First-principles data

1. wurtzite AlN with Gd on 33.3% of the cation sites, (0001) film at 0% biaxial strain, one quasi-random Al32Gd16N48 cell, single domain: r²SCAN+rVV10 clamped-ion piezoelectric constant e33 -0.60 C/m², internal-strain part of the piezoelectric constant e33 2.41 C/m², clamped-ion elastic constant C33 357 GPa
2. Zn and Ti co-doped wurtzite Al0.67Sc0.33N (2.08% and 2.08% of cation sites, respectively), σ = 0, monodomain, single SQS configuration, Al30Sc16TiZnN48: r²SCAN+rVV10 clamped-ion piezoelectric constant e33 -0.53 C/m², internal-strain part of the piezoelectric constant e33 3.19 C/m², clamped-ion elastic constant C33 358 GPa
3. wurtzite AlN with Sr on 25% of the cation sites and Ti on 25% of the cation sites, stress-free, one quasi-random Al24Sr12Ti12N48 cell, single domain: r²SCAN+rVV10 clamped-ion piezoelectric constant e33 -0.63 C/m², internal-strain part of the piezoelectric constant e33 2.13 C/m², clamped-ion elastic constant C33 327 GPa
4. wurtzite GaN with 8.33% In on the cation sublattice, (0001) film, +1% biaxial strain, one Ga44In4N48 SQS, single-domain: r²SCAN+rVV10 clamped-ion piezoelectric constant e33 -0.83 C/m², internal-strain part of the piezoelectric constant e33 1.79 C/m², clamped-ion elastic constant C33 433 GPa